Ge dangling bond back-bonded to three Si atoms near the SiO2/relaxed Si0.75Ge0.25(001) interface, 0.5 Å into the Si0.75Ge0.25 from interface 2, total charge 0, reaction: Ge• + H2O → Ge-OH + H by r2SCAN (remark: one path at one site in one model; the released atom ends up bonded, not free; not checked against measurements) -> activation energy for the reverse reaction, Ea,r 0.68 eV
As dangling bond backed by two Ga and one As, near the Al2O3/As-terminated GaAs(001) interface, 1.6 Å into the GaAs from interface 2, the lower As-terminated (001) face of GaAs against Al2O3, total charge 0, reaction: As• + NH3 → As-NH2 + H by HSE06 (remark: one path at one site in one model; the released atom ends up bonded, not free; an end point may not be fully relaxed; more than one step, with one saddle converged; not checked against measurements) -> activation energy for the reverse reaction, Ea,r 1.10 eV
hydroxylated tetragonal SrTiO3(001), SrO termination, with 3.3 and 3.3 nm⁻² of two-Sr-bridging and lattice OH, respectively, etch step *Ti + *OH + HF(g) + NH3(g) → *Ti-F + H2O(g) + NH3(g) (HF turning OH into H2O, with NH3 as the proton's relay, with its F going to Ti), cell area 1.21 nm² by ωB97M-V//r²SCAN+rVV10 (remark: not checked against measurements; a higher saddle may lie on the way; the saddle covers only a later part of the step; the saddle covers only part of the step; the surface is metastable, as it has a lower form) -> ETS − E_products(ads) 0.14 eV
Si0.5Ge0.5(100)-(2×1), with one F on each dimer atom, etch step F(g) → F (on the site's own Si), with the surface's Si-Si parted (the first reaction of F• near the Si-Ge dimer bond of (*GeF)(*Si)2SiF), at a site where one Si atom starts bonded to F at 1.59, Si at 2.35, Si at 2.36, Ge at 2.47 Å, 1.22 nm² cell by rev-vdW-DF2//r²SCAN+rVV10 (remark: r2SCAN+rVV10 missed its lab check on barriers; a barrierless path may exist; a lower path may exist; another bond may react more easily; its electronic state is in doubt; one random arrangement of the alloy; semilocal DFT tends to lower or remove radicals' barriers; the etchant has already bound at the start; the saddle covers only part of the step; the saddle may be that of another motion) -> energy barrier of the back reaction from an intermediate 0.71 eV